First-principles data

Crystal  Space group  Method  Result
Zr3FeN  Cmcm  r²SCAN  maximum spin moment within an atomic sphere 2.08 μB
KEuMnO3  Cmcm, #63  r2SCAN+U  maximum spin moment within an atomic sphere 6.09 μB; energy of the most stable non-altermagnetic spin configuration with respect to the most stable altermagnetic one -28 meV per magnetic atom
MnRhBi3  Cmmm, #65  r2SCAN+rVV10  maximum spin moment within an atomic sphere 4.20 μB
KPtO2  Cmcm, #63  r²SCAN  maximum spin moment within an atomic sphere 0.26 μB
NiMn3Sn2(PO4)6  P1, #1  r2SCAN+U  maximum spin moment within an atomic sphere 4.05 μB
La2CoIr  Amm2, #38  r²SCAN  maximum spin moment within an atomic sphere 1.60 μB
MnFe3Te4  Cm, #8  r²SCAN  maximum spin moment within an atomic sphere 3.88 μB
MnRh2Zn  P4/mmm, #123  r²SCAN  maximum spin moment within an atomic sphere 3.76 μB
ZrFeAl5  P4/mmm, #123  r²SCAN  maximum spin moment within an atomic sphere 1.29 μB
Rb4RuO5  C2, #5  r²SCAN  maximum spin moment within an atomic sphere 0.87 μB
Gd2W2O9  P21/c  r²SCAN  maximum spin moment within an atomic sphere 6.87 μB; average spin splitting in the highest 1 eV of occupied states 0.007 eV; average spin splitting in the lowest 1 eV of unoccupied states 0.007 eV
BaMnCl4  I4_1/amd, #141  r2SCAN+U+rVV10  maximum spin moment within an atomic sphere 4.33 μB
FeRhAs  P2_1/m, #11  r²SCAN  maximum spin moment within an atomic sphere 2.62 μB
NpRh3  Pm-3m, #221  r²SCAN  maximum spin moment within an atomic sphere 2.74 μB
Na3Tl3VI8  R-3m, #166  r2SCAN+U+rVV10  maximum spin moment within an atomic sphere 2.73 μB
WCo5Al4  P4/mmm, #123  r²SCAN  maximum spin moment within an atomic sphere 1.27 μB